rock salt AlN with compensating vacancies on 2.08% of the cation sites and compensating vacancies on 2.08% of the N sites, stress-free, Al47N47 cell by DFT-r2SCAN (remark: the same calculation in r2SCAN+rVV10 missed its lab check) -> energy relative to the wurtzite phase 282.8 meV per formula unit
layered hexagonal (held flat) AlN with B on 25% of the cation sites, with the dopants filling adjacent basal planes in turn, stress-free, Al36B12N48 cell by r2SCAN+rVV10 (remark: not checked against measurements) -> energy relative to the wurtzite phase 558.5 meV per formula unit
layered hexagonal (held flat) GaN with Mg on 4.17% of the cation sites and Si on 4.17% of the cation sites, stress-free, one quasi-random Ga44Mg2Si2N48 cell by DFT-PBEsol (remark: not checked against measurements) -> energy relative to the wurtzite phase 450.0 meV per formula unit
NaCl-type AlN with 8.33% Ca and 4.17% Ta substitution on the cation sublattice, stress-free, one quasi-random Al42Ca4Ta2N48 cell by r2SCAN+rVV10 (remark: this method missed its lab check) -> energy relative to the wurtzite phase 316.3 meV per formula unit
zinc blende ZnO with uncompensated vacancies on 2.08% of the O sites, stress-free, Zn48O47 cell by DFT-PBEsol (remark: not checked against measurements) -> energy relative to the wurtzite phase 12.2 meV per formula unit
zinc and zirconium co-doped GaN, hexagonal BN-like polymorph with planarity enforced, 16.7% and 16.7% of cation sites respectively, stress-free, one quasi-random Ga32Zn8Zr8N48 cell by r2SCAN+rVV10 (remark: not checked against measurements) -> energy relative to the wurtzite phase 278.6 meV per formula unit
Mg/Hf co-doped zinc-blende AlN (25% Mg and 25% Hf, as fractions of cation sites), stress-free, one quasi-random Al24Mg12Hf12N48 cell by DFT (LDA) (remark: not checked against measurements) -> energy relative to the wurtzite phase 91.7 meV per formula unit
layered hexagonal (held flat) GaN with Er on 16.7% of the cation sites, stress-free, one quasi-random Ga40Er8N48 cell by DFT-r2SCAN (remark: not checked against measurements) -> energy relative to the wurtzite phase 365.8 meV per formula unit
rs-ZnO with 41.7 cation% Cd, stress-free, one quasi-random Zn28Cd20O48 cell by DFT-PBEsol (remark: the same calculation in r2SCAN+rVV10 missed its lab check) -> energy relative to the wurtzite phase 134.8 meV per formula unit
magnesium and zirconium co-doped AlN, hexagonal BN-like polymorph with planarity enforced, 8.33% and 8.33% of cation sites respectively, stress-free, one quasi-random Al40Mg4Zr4N48 cell by DFT-PBEsol (remark: not checked against measurements) -> energy relative to the wurtzite phase 116.7 meV per formula unit
AlN with 33.3% cation-site Lu doping in the layered-hexagonal (h-BN-type) phase, layers held planar, stress-free, one quasi-random Al32Lu16N48 cell by DFT (LDA) (remark: not checked against measurements) -> energy relative to the wurtzite phase 126.9 meV per formula unit
layered hexagonal (held flat) GaN with Gd on 8.33% of the cation sites, stress-free, one quasi-random Ga44Gd4N48 cell by DFT (LDA) (remark: not checked against measurements) -> energy relative to the wurtzite phase 413.0 meV per formula unit
zincblende ZnO with 4.17% In and 2.08% charge-compensating vacancies on the cation sublattice, stress-free, one quasi-random Zn45In2O48 cell by DFT-r2SCAN (remark: not checked against measurements) -> energy relative to the wurtzite phase 19.7 meV per formula unit
layered hexagonal (held flat) GaN with Be on 16.7% of the cation sites and Sn on 16.7% of the cation sites, stress-free, one quasi-random Ga32Be8Sn8N48 cell by r2SCAN+rVV10 (remark: not checked against measurements) -> energy relative to the wurtzite phase 396.8 meV per formula unit
layered hexagonal (held flat) AlN with Sc on 25% of the cation sites, with the dopants confined to every second basal plane, stress-free, Al36Sc12N48 cell by DFT (LDA) (remark: not checked against measurements) -> energy relative to the wurtzite phase 85.2 meV per formula unit
Mg-doped zincblende Al0.67Sc0.33N (6.25% cation substitution) with charge-compensating vacancies on 2.08% of the N sites, stress-free, one quasi-random Al29Sc16Mg3N47 cell by DFT-r2SCAN (remark: not checked against measurements) -> energy relative to the wurtzite phase 129.2 meV per formula unit
zinc blende Al0.83Sc0.17N with In on 16.7% of the cation sites, stress-free, one quasi-random Al32Sc8In8N48 cell by HSE06 on r2SCAN+rVV10 geometries (remark: not checked against measurements) -> energy relative to the wurtzite phase 65.1 meV per formula unit
rs-ZnO with 58.3 cation% Mg, stress-free, one quasi-random Mg28Zn20O48 cell by HSE06 on r2SCAN+rVV10 geometries (remark: the same calculation in r2SCAN+rVV10 missed its lab check) -> energy relative to the wurtzite phase 2.4 meV per formula unit
Ga0.75Sc0.25N with 2.08% cation-site Y doping in the layered-hexagonal (h-BN-type) phase, layers held planar, stress-free, one quasi-random Ga35Sc12YN48 cell by DFT-r2SCAN (remark: not checked against measurements) -> energy relative to the wurtzite phase 268.4 meV per formula unit
rock salt GaN with Ca on 25% of the cation sites and Hf on 25% of the cation sites, stress-free, one quasi-random Ga24Ca12Hf12N48 cell by DFT-PBEsol (remark: the same calculation in r2SCAN+rVV10 missed its lab check) -> energy relative to the wurtzite phase 115.2 meV per formula unit
ZB ZnO containing 66.7% magnesium (cation basis), stress-free, one quasi-random Mg32Zn16O48 cell by DFT-PBEsol (remark: not checked against measurements) -> energy relative to the wurtzite phase 42.2 meV per formula unit
ZB GaN containing 8.33% ytterbium (cation basis), stress-free, one quasi-random Ga44Yb4N48 cell by DFT-r2SCAN (remark: not checked against measurements) -> energy relative to the wurtzite phase 25.0 meV per formula unit
zincblende Al0.75Sc0.25N with 18.8% Ge and 6.25% charge-compensating vacancies on the cation sublattice, stress-free, one quasi-random Al24Sc12Ge9N48 cell by r2SCAN+rVV10 (remark: not checked against measurements) -> energy relative to the wurtzite phase 63.5 meV per formula unit
ZB GaN containing 33.3% yttrium (cation basis), stress-free, one quasi-random Ga32Y16N48 cell by DFT-r2SCAN (remark: not checked against measurements) -> energy relative to the wurtzite phase 71.7 meV per formula unit
ZB ZnO containing 50% cadmium (cation basis), stress-free, one quasi-random Zn24Cd24O48 cell by DFT-PBEsol (remark: not checked against measurements) -> energy relative to the wurtzite phase 14.7 meV per formula unit
layered hexagonal (held flat) Al0.67Sc0.33N with Gd on 8.33% of the cation sites, stress-free, one quasi-random Al28Sc16Gd4N48 cell by DFT-PBEsol (remark: not checked against measurements) -> energy relative to the wurtzite phase 71.3 meV per formula unit
layered hexagonal (held flat) Al0.67Sc0.33N with P on 8.33% of the anion sites, stress-free, one quasi-random Al32Sc16P4N44 cell by HSE06 on r2SCAN+rVV10 geometries (remark: not checked against measurements) -> energy relative to the wurtzite phase 192.9 meV per formula unit
ZB ZnO containing 33.3% calcium (cation basis), stress-free, one quasi-random Zn32Ca16O48 cell by HSE06 on r2SCAN+rVV10 geometries (remark: not checked against measurements) -> energy relative to the wurtzite phase 45.8 meV per formula unit
magnesium and niobium co-doped GaN, hexagonal BN-like polymorph with planarity enforced, 8.33% and 4.17% of cation sites respectively, stress-free, one quasi-random Ga42Mg4Nb2N48 cell by r2SCAN+rVV10 (remark: not checked against measurements) -> energy relative to the wurtzite phase 389.0 meV per formula unit
zinc-blende Al0.67Sc0.33N co-doped with 4.17% Be on the cation sublattice and 4.17% O on the anion sublattice, stress-free, one quasi-random Al30Sc16Be2N46O2 cell by r2SCAN+rVV10 (remark: not checked against measurements) -> energy relative to the wurtzite phase 106.7 meV per formula unit
zinc blende Ga0.75Sc0.25N with Y on 4.17% of the cation sites, stress-free, one quasi-random Ga34Sc12Y2N48 cell by r2SCAN+rVV10 (remark: not checked against measurements) -> energy relative to the wurtzite phase 64.7 meV per formula unit
rock-salt GaN with 6.25% of the cations replaced by Mg and 2.08% of the N atoms removed for charge neutrality, stress-free, one quasi-random Ga45Mg3N47 cell by DFT (LDA) (remark: the same calculation in r2SCAN+rVV10 missed its lab check) -> energy relative to the wurtzite phase 720.6 meV per formula unit